Simulation summary

Crystal  Symmetry  Functional  Computed band gap [eV]  experimental value
rock-salt KBr  Fm-3m  HSE06@PBE  5.41  band gap 7.4 eV (rock salt, mostly low-temperature values)